{"formula": "Co_4 supported on α-cristobalite SiO2(101) at a surface NH2 coverage of 4.9 nm⁻²", "case": "unreacted with the surface", "xc": "PBEsol", "remark": "the same calculation in r2SCAN+rVV10 missed its lab check; may include a change of the surface itself; rests on an intact structure that is metastable against reacting with the surface; the surface is metastable, as it has a lower form; the flat form isn't level", "flat-lying to heaped or upright conversion energy [eV]": 0.04}
{"formula": "a 4-atom Zn cluster on Rh(111)", "case": "unreacted with the surface", "xc": "RPBE", "remark": "the same calculation in r2SCAN+rVV10 missed its lab check; a larger cell may hold a lower, longer shape", "flat-lying to heaped or upright conversion energy [eV]": 0.86}
{"formula": "6-atom Pd cluster on the bare NiAl(110) surface", "case": "unreacted with the surface", "xc": "RPBE", "remark": "the same calculation in r2SCAN+rVV10 missed its lab check; a larger cell may hold a lower, longer shape", "flat-lying to heaped or upright conversion energy [eV]": 0.68}
{"formula": "a 6-atom Fe cluster on Mo(110)", "case": "unreacted with the surface", "xc": "RPBE", "remark": "the same calculation in r2SCAN+rVV10 missed its lab check", "flat-lying to heaped or upright conversion energy [eV]": 1.04}
{"formula": "Sb_2 cluster on monolayer MoSe2", "case": "unreacted with the surface", "xc": "PBEsol", "remark": "the same calculation in r2SCAN+rVV10 missed its lab check", "flat-lying to heaped or upright conversion energy [eV]": 0.05}
{"formula": "a 5-atom Nb cluster on Ta(110)", "case": "unreacted with the surface", "xc": "RPBE", "remark": "the same calculation in r2SCAN+rVV10 missed its lab check", "flat-lying to heaped or upright conversion energy [eV]": 0.73}
{"formula": "a 4-atom In cluster on bare TaC(100)", "case": "unreacted with the surface", "xc": "PBEsol", "remark": "the same calculation in r2SCAN+rVV10 missed its lab check", "flat-lying to heaped or upright conversion energy [eV]": 1.16}
{"formula": "Au_6/1T-SnS2 (monolayer)", "case": "unreacted with the surface", "xc": "r2SCAN+rVV10", "remark": "this method missed its lab check", "flat-lying to heaped or upright conversion energy [eV]": 0.06}
{"formula": "a 4-atom Mn cluster on bare GaAs(110)", "case": "unreacted with the surface", "xc": "rev-vdW-DF2", "remark": "the same calculation in r2SCAN+rVV10 missed its lab check; an atom lies within the surface; may include a change of the surface itself; rests on an intact structure that is metastable against reacting with the surface; its magnetic state differs between methods; the flat form isn't level", "flat-lying to heaped or upright conversion energy [eV]": 0.24}
{"formula": "Fe_5 cluster adsorbed on a freestanding MoS2 monolayer with a top-side S vacancy concentration of 1/16", "case": "unreacted with the surface", "xc": "r2SCAN+rVV10", "remark": "this method missed its lab check; the flat form isn't level", "flat-lying to heaped or upright conversion energy [eV]": -1.37}
{"formula": "a 2-atom Ru cluster on bare monoclinic WO3(001)", "case": "unreacted with the surface", "xc": "rev-vdW-DF2", "remark": "the same calculation in r2SCAN+rVV10 missed its lab check; an atom lies within the surface; may include a change of the surface itself", "flat-lying to heaped or upright conversion energy [eV]": 0.98}
{"formula": "6-atom Sb cluster on the bare TiC(100) surface", "case": "unreacted with the surface", "xc": "PBEsol", "remark": "the same calculation in r2SCAN+rVV10 missed its lab check; a larger cell may hold a lower, longer shape", "flat-lying to heaped or upright conversion energy [eV]": 1.12}